Calculated properties

With HSE06, we obtain for NiLa2N2 [I4/mmm, No. 139] an electronic DOS in a window of about ±0.4 eV centered on the Fermi energy of 0.175 states/eV per atom.